manganese diffusing along a symmetric Σ3 (112)[1-10] tilt grain boundary in BCC molybdenum was studied in RPBE (remark: the same calculation in r2SCAN missed its lab check), where its migration barrier of the Mn_Mo–V_Mo complex in the [1-10] direction equals 1.23 eV, its migration barrier of the Mn_Mo–V_Mo complex in the [11-1] direction equals 1.21 eV, its migration energy of the Mn interstitial or interstitialcy along [1-10] equals 1.03 eV and its migration energy of the Mn interstitial or interstitialcy along [11-1] equals 1.21 eV.